DFT results

Task: estimate the PBE0@PBE result for the (100) surface plane of BaCdAsF in #129 (thickness t = 4.4 Å).
Answer: calculated smallest direct gap 2.102 eV